Calculated properties

r²SCAN gives a (100)-oriented surface of WMo (P4/nmm) (6.7 Å thick) an average nearest-neighbour interatomic distance of 2.664 Å, a slab thickness d between the centres of the outermost atoms of 4.348 Å and a shortest interatomic distance of 2.657 Å.
r²SCAN predicts that a (001)-oriented surface of Co<sub>4</sub>CuSe<sub>8</sub> (F-43m) (4.9 Å thick) has an average nearest-neighbour interatomic distance of 2.269 Å, a slab thickness d between the centres of the outermost atoms of 3.060 Å and a shortest interatomic distance of 2.234 Å.